triclinic WCoPtNi (P-1) | DFT-r2SCAN | density of states within about 0.4 eV of the Fermi energy 1.108 states/eV per atom | highest zone-center phonon frequency of the computed cell 240.3 1/cm
orthorhombic PtPdNi2 (Cmmm) | DFT-r2SCAN | density of states within about 0.4 eV of the Fermi energy 0.995 states/eV per atom | spin polarisation of the electronic states near the Fermi level -62.29 % | maximum site-projected spin moment 0.937 μ_B
LaSn2Sb (P4/mmm) | DFT-PBEsol | density of states within about 0.4 eV of the Fermi energy 0.639 states/eV per atom
GeSe (Cmc21) | SCAN+rVV10 | density of states within about 0.4 eV of the Fermi energy 0.088 states/eV per atom
Nb4VCrC2N4 (Cm), +3% biaxial strain in the (100) plane, other dimensions held | r²SCAN+SOC | density of states within about 0.4 eV of the Fermi energy 0.401 states/eV per atom | E_strain 43.11 meV atom⁻¹ | mean in-plane normal stress in the tension-positive convention 21.09 GPa
monoclinic MnFe2Co3Si6 (C2/m) | PBEsol+SOC | density of states within about 0.4 eV of the Fermi energy 0.565 states/eV per atom | maximum site-projected spin moment 0.384 μ_B | largest single-atom μ_orb (magnitude) 0.006 μ_B
monoclinic TaMoIr10 (C2/m) | DFT-PBEsol | density of states within about 0.4 eV of the Fermi energy 0.674 states/eV per atom | isotropic shear modulus μ (Hill approximation) 225.1 GPa | E_VRH 560.1 GPa | highest zone-center phonon frequency of the computed cell 221.5 1/cm | mixing enthalpy with respect to Cmmm MoIr5 and Cmmm TaIr5 -0.038 meV atom⁻¹ | Voigt-Reuss-Hill Poisson ratio ν_VRH 0.244
Hf2AlN (C2/m) | DFT-r2SCAN | density of states within about 0.4 eV of the Fermi energy 0.345 states/eV per atom
orthorhombic ZrAuAgZn (Imm2) | optPBE-vdW | density of states within about 0.4 eV of the Fermi energy 0.440 states/eV per atom
tetragonal NiGa2Se4 (I-42m) | MGGAC | density of states within about 0.4 eV of the Fermi energy 0.348 states/eV per atom | maximum site-projected spin moment 1.297 μ_B
Cu3Sn (Pm-3m) | DFT-r2SCAN | density of states within about 0.4 eV of the Fermi energy 0.274 states/eV per atom | highest zone-center phonon frequency of the computed cell 219.8 1/cm
orthorhombic Y2Ti2SiGe (Imma) | vdW-DF-cx | density of states within about 0.4 eV of the Fermi energy 1.087 states/eV per atom
tetragonal BaCa3Ag2 (P4mm) | DFT-HSE06 | density of states within about 0.4 eV of the Fermi energy 0.743 states/eV per atom
AlGa (Cm) | DFT-r2SCAN | density of states within about 0.4 eV of the Fermi energy 0.192 states/eV per atom | highest zone-center phonon frequency of the computed cell 388.3 1/cm
tetragonal Sc6PdAuIn4 (I4/mmm) | DFT-PBEsol | density of states within about 0.4 eV of the Fermi energy 0.798 states/eV per atom | isotropic shear modulus μ (Hill approximation) 30.85 GPa | E_VRH 82.41 GPa | C11 143.2 GPa | C12 30.86 GPa | C13 78.65 GPa
orthorhombic TiNi2Si2 (Fmmm) | DFT-HSE06 | density of states within about 0.4 eV of the Fermi energy 0.485 states/eV per atom | highest zone-center phonon frequency of the computed cell 557.0 1/cm
cubic NiRh3Al8 (Pm-3m) | DFT-r2SCAN | density of states within about 0.4 eV of the Fermi energy 0.433 states/eV per atom
orthorhombic Zr2Pt (Immm) | WC | density of states within about 0.4 eV of the Fermi energy 0.639 states/eV per atom
trigonal Zr4TiHfN6 (P3m1) | r²SCAN-L | density of states within about 0.4 eV of the Fermi energy 0.341 states/eV per atom
rhombohedral Mo4S7Te (R3m) | DFT-r2SCAN | density of states within about 0.4 eV of the Fermi energy 0.597 states/eV per atom
MnGaSn (I4mm), +1.5% biaxial strain in the (001) plane | PBEsol+SOC | density of states within about 0.4 eV of the Fermi energy 0.706 states/eV per atom | maximum site-projected spin moment 3.289 μ_B | largest single-atom μ_orb (magnitude) 0.036 μ_B
D022 TiAl3 | DFT-PBEsol | density of states within about 0.4 eV of the Fermi energy 0.458 states/eV per atom | highest zone-center phonon frequency of the computed cell 355.6 1/cm
tetragonal Fe2CoNiPd4P4 (I-42m), shear strain of +2.25% between the [100] and [001] directions | DFT-PBEsol | density of states within about 0.4 eV of the Fermi energy 0.398 states/eV per atom | E_strain 0.982 meV atom⁻¹ | stress in shear 1.162 GPa
tetragonal Mg2Sc2Co (I4/mmm) | HISS | density of states within about 0.4 eV of the Fermi energy 0.277 states/eV per atom | spin polarisation of the electronic states near the Fermi level 35.74 % | maximum site-projected spin moment 1.783 μ_B
trigonal Ta2Re2S7Se (P3m1) | HSE06+D3(BJ) | density of states within about 0.4 eV of the Fermi energy 0.347 states/eV per atom | spin polarisation of the electronic states near the Fermi level 18.23 % | maximum site-projected spin moment 0.759 μ_B
orthorhombic Ti4Ta4SiGe3 (Amm2), lattice fixed to that of Zr4Ta4SiGe3 | DFT (LDA) | density of states within about 0.4 eV of the Fermi energy 0.695 states/eV per atom
triclinic Pd2PtTeS4Se (P1) | r²SCAN+rVV10 | density of states within about 0.4 eV of the Fermi energy 0.328 states/eV per atom
trigonal Ta2Mo2S7Se (P3m1) | r²SCAN+D3(BJ) | density of states within about 0.4 eV of the Fermi energy 0.327 states/eV per atom
trigonal Pd9InSb2 (P-3m1), shear strain of +4.5% between the [0001] and [1-100] directions | DFT-PBEsol | density of states within about 0.4 eV of the Fermi energy 0.385 states/eV per atom | E_strain 5.163 meV atom⁻¹ | stress in shear 2.256 GPa
trigonal Zr2O (P-3m1) | SCAN | density of states within about 0.4 eV of the Fermi energy 0.321 states/eV per atom
Ta2Nb2W4BC3 (Cm) | DFT-r2SCAN | density of states within about 0.4 eV of the Fermi energy 0.363 states/eV per atom | highest zone-center phonon frequency of the computed cell 741.5 1/cm | mixing enthalpy with respect to Pm TaNbW2C2 and Pm TaNbW2B2 -29.16 meV atom⁻¹
orthorhombic SrCa3Au4Sb4 (Fmm2) | DFT-r2SCAN | density of states within about 0.4 eV of the Fermi energy 0.250 states/eV per atom | highest zone-center phonon frequency of the computed cell 184.6 1/cm